compound & space group & case & observed & functional & result \\
\hline
anticotunnite disodium sulfide & - & - & Na2S (C1, Fm-3m): density = 1.856 g/cm³ & DFT (PBEsol) & lattice constant a 7.073 Å; lattice constant b 4.277 Å; lattice constant c 8.335 Å; density 2.056 g/cm³; mean distance to the nearest neighbour 2.770 Å; shortest distance between two atoms 2.725 Å \\
tetragonal lithium iron phosphide (LiFeP) & P4/nmm, #129 & Mn at the Fe position, 1 of 8 replaced & - & DFT (PBEsol) & lattice constant a 3.650 Å; lattice constant c 5.912 Å; mean distance from the doped site to its 4 nearest neighbours 2.241 Å; change in volume per atom 0.220 % \\
rhombohedral titanium tantalum carbide (TiTaC2) & R-3m, #166 & S at the C position, x_S = 25% & - & DFT (PBEsol) & lattice constant a 3.145 Å; lattice constant c 16.36 Å; mean distance from the doped site to its 6 nearest neighbours 2.585 Å; change in volume per atom 11.65 % \\
trigonal ordered Hf0.5Ti0.5S1.5Se0.5 & P3m1, #156 & - & - & PBE+D3(BJ) & lattice constant a 3.519 Å; lattice constant c 11.44 Å \\